First-principles data

According to r²SCAN, trigonal strontium magnesium nitride SrMg2N2 (space group No. 164) has an elastic constant C33 of 201.7 GPa, an elastic constant C44 of 86.92 GPa, a Poisson's ratio (Hill) of 0.195, a speed of sound (longitudinal, polycrystalline) of 7.388 km s⁻¹, a transverse sound velocity vt of the polycrystalline aggregate of 4.548 km s⁻¹ and an elastic Debye temperature θD of 615.0 K.
At the LDA level, SrPbCl4 (space group P4/mmm) shows an elastic constant C33 of 83.24 GPa, an elastic constant C44 of 10.34 GPa, a Poisson's ratio (Hill) of 0.353, a speed of sound (longitudinal, polycrystalline) of 3.849 km s⁻¹, a transverse sound velocity vt of the polycrystalline aggregate of 1.832 km s⁻¹ and an elastic Debye temperature θD of 206.2 K.
According to optPBE-vdW, hexagonal Be5Ti intermetallic (space group No. 191) has an elastic constant C33 of 288.3 GPa, an elastic constant C44 of 158.1 GPa, a ħω_p (directional average) of 3.174 eV, an ab-plane unscreened plasma frequency of 3.237 eV, an unscreened plasma frequency along c of 3.046 eV and an orientationally averaged ρλ figure of merit of 17.56 10⁻¹⁶ Ω m².
At the PBEsol level, W2IrNiCu2Al2 (space group P-4m2) shows an elastic constant C33 of 244.1 GPa, an elastic constant C44 of 104.5 GPa, a Poisson's ratio (Hill) of 0.402, a speed of sound (longitudinal, polycrystalline) of 4.803 km s⁻¹, a transverse sound velocity vt of the polycrystalline aggregate of 1.941 km s⁻¹ and an elastic Debye temperature θD of 275.7 K.
At the PBEsol level, TiNb4 (space group R-3m) shows an elastic constant C33 of 220.0 GPa, an elastic constant C44 of 43.07 GPa, a Poisson's ratio (Hill) of 0.392, a speed of sound (longitudinal, polycrystalline) of 5.210 km s⁻¹, a transverse sound velocity vt of the polycrystalline aggregate of 2.193 km s⁻¹ and an elastic Debye temperature θD of 285.4 K.
According to PBEsol, trigonal hafnium tantalum niobium carbide HfTaNbC3 (space group No. 164) has an elastic constant C33 of 552.5 GPa, an elastic constant C44 of 251.4 GPa, a Poisson's ratio (Hill) of 0.205, a speed of sound (longitudinal, polycrystalline) of 7.108 km s⁻¹, a transverse sound velocity vt of the polycrystalline aggregate of 4.328 km s⁻¹ and an elastic Debye temperature θD of 633.3 K.
At the HSE06 level, BaAg4Sb2 (space group R-3m) shows an elastic constant C33 of 80.77 GPa, an elastic constant C44 of 10.31 GPa, a Poisson's ratio (Hill) of 0.350, a speed of sound (longitudinal, polycrystalline) of 3.123 km s⁻¹, a transverse sound velocity vt of the polycrystalline aggregate of 1.501 km s⁻¹ and an elastic Debye temperature θD of 171.8 K.
According to LDA, tetragonal tantalum titanium aluminum boride TaTi2AlB (space group No. 123) has an elastic constant C33 of 387.6 GPa, an elastic constant C44 of 65.24 GPa, a Poisson's ratio (Hill) of 0.258, a speed of sound (longitudinal, polycrystalline) of 6.432 km s⁻¹, a transverse sound velocity vt of the polycrystalline aggregate of 3.674 km s⁻¹ and an elastic Debye temperature θD of 492.6 K.
At the PBEsol level, trigonal tantalum niobium tungsten carbide TaNb3W2C3 (space group No. 156) shows an elastic constant C33 of 496.9 GPa, an elastic constant C44 of 124.3 GPa, a Poisson's ratio (Hill) of 0.273, a speed of sound (longitudinal, polycrystalline) of 6.215 km s⁻¹, a transverse sound velocity vt of the polycrystalline aggregate of 3.475 km s⁻¹ and an elastic Debye temperature θD of 486.9 K.
At the N12 level, trigonal strontium arsenide Sr3As2 (space group No. 164) shows an elastic constant C33 of 33.92 GPa, an elastic constant C44 of 27.91 GPa, a Poisson's ratio (Hill) of 0.288, a speed of sound (longitudinal, polycrystalline) of 3.621 km s⁻¹, a transverse sound velocity vt of the polycrystalline aggregate of 1.975 km s⁻¹ and an elastic Debye temperature θD of 207.4 K.
At the r²SCAN level, hexagonal zirconium hafnium boride ZrHf2B6 (space group No. 191) shows an elastic constant C33 of 462.4 GPa, an elastic constant C44 of 266.8 GPa, a Poisson's ratio (Hill) of 0.131, a speed of sound (longitudinal, polycrystalline) of 7.889 km s⁻¹, a transverse sound velocity vt of the polycrystalline aggregate of 5.141 km s⁻¹ and an elastic Debye temperature θD of 778.8 K.
At the PBEsol level, hexagonal copper silicide Cu2Si (space group No. 189) shows an elastic constant C33 of 246.0 GPa, an elastic constant C44 of 24.36 GPa, a Poisson's ratio (Hill) of 0.369, a speed of sound (longitudinal, polycrystalline) of 5.492 km s⁻¹, a transverse sound velocity vt of the polycrystalline aggregate of 2.502 km s⁻¹ and an elastic Debye temperature θD of 367.5 K.
At the HSE06 level, W4MoAl (space group P4/mmm) shows an elastic constant C33 of 429.5 GPa, an elastic constant C44 of 103.4 GPa, a Poisson's ratio (Hill) of 0.330, a speed of sound (longitudinal, polycrystalline) of 5.244 km s⁻¹, a transverse sound velocity vt of the polycrystalline aggregate of 2.641 km s⁻¹ and an elastic Debye temperature θD of 353.5 K.
At the PBEsol level, tetragonal ordered RuGe0.2Si0.8 (space group No. 123) shows an elastic constant C33 of 501.4 GPa, an elastic constant C44 of 83.79 GPa, a Poisson's ratio (Hill) of 0.315, a speed of sound (longitudinal, polycrystalline) of 6.803 km s⁻¹, a transverse sound velocity vt of the polycrystalline aggregate of 3.537 km s⁻¹ and an elastic Debye temperature θD of 507.1 K.
At the PBEsol level, hexagonal titanium platinum telluride Ti6PtTe2 (space group No. 189) shows an elastic constant C33 of 191.0 GPa, an elastic constant C44 of 62.92 GPa, a Poisson's ratio (Hill) of 0.315, a speed of sound (longitudinal, polycrystalline) of 5.248 km s⁻¹, a transverse sound velocity vt of the polycrystalline aggregate of 2.729 km s⁻¹ and an elastic Debye temperature θD of 349.5 K.
According to rVV10, trigonal Sn3S4Se2 (space group No. 156) has an elastic constant C33 of 32.77 GPa, an elastic constant C44 of 9.70 GPa, a Poisson's ratio (Hill) of 0.272 and a harmonic mean of the directional hole effective masses of 0.827 m₀.
According to PBEsol, La2Pd2SiAs (space group P-6m2) has an elastic constant C33 of 113.7 GPa, an elastic constant C44 of 38.84 GPa, a ħω_p (directional average) of 2.986 eV, an ab-plane unscreened plasma frequency of 3.518 eV, an unscreened plasma frequency along c of 1.411 eV and an orientationally averaged ρλ figure of merit of 21.95 10⁻¹⁶ Ω m².
At the vdW-DF2 level, Ca2In2S5 (space group P-3m1) shows an elastic constant C33 of 46.99 GPa, an elastic constant C44 of 10.57 GPa and a Poisson's ratio (Hill) of 0.297.
At the PBEsol level, LaYP2 (space group P4/mmm) shows an elastic constant C33 of 196.8 GPa, an elastic constant C44 of 38.56 GPa, a Poisson's ratio (Hill) of 0.238, a speed of sound (longitudinal, polycrystalline) of 5.566 km s⁻¹, a transverse sound velocity vt of the polycrystalline aggregate of 3.263 km s⁻¹ and an elastic Debye temperature θD of 371.3 K.
At the PBEsol level, NiCu3Ga2 (space group P-3m1) shows an elastic constant C33 of 257.8 GPa, an elastic constant C44 of 38.54 GPa, a Poisson's ratio (Hill) of 0.382, a speed of sound (longitudinal, polycrystalline) of 4.631 km s⁻¹, a transverse sound velocity vt of the polycrystalline aggregate of 2.022 km s⁻¹ and an elastic Debye temperature θD of 293.4 K.
According to PBEsol, tetragonal W2Nb2Ge3Si5 (space group No. 99) has an elastic constant C33 of 430.5 GPa, an elastic constant C44 of 190.0 GPa, a Poisson's ratio (Hill) of 0.191, a speed of sound (longitudinal, polycrystalline) of 6.721 km s⁻¹, a transverse sound velocity vt of the polycrystalline aggregate of 4.155 km s⁻¹ and an elastic Debye temperature θD of 560.1 K.
According to HSE06, hexagonal Ta2NiAl3 intermetallic (space group No. 194) has an elastic constant C33 of 375.2 GPa, an elastic constant C44 of 127.2 GPa, a Poisson's ratio (Hill) of 0.210, a speed of sound (longitudinal, polycrystalline) of 6.106 km s⁻¹, a transverse sound velocity vt of the polycrystalline aggregate of 3.698 km s⁻¹ and an elastic Debye temperature θD of 497.9 K.
According to PBEsol, tetragonal CsNaMg2Bi2 intermetallic (space group No. 99) has an elastic constant C33 of 20.58 GPa and an elastic constant C44 of 2.93 GPa.
At the HSE06 level, HfNiSi (space group P4/nmm) shows an elastic constant C33 of 333.0 GPa, an elastic constant C44 of 109.8 GPa, a Poisson's ratio (Hill) of 0.268, a speed of sound (longitudinal, polycrystalline) of 5.467 km s⁻¹, a transverse sound velocity vt of the polycrystalline aggregate of 3.076 km s⁻¹ and an elastic Debye temperature θD of 415.7 K.